Ti$_2$Sn$_3$O$_{10}$ in Cmm2 was studied in r²SCAN, where its bulk modulus equals 218 GPa.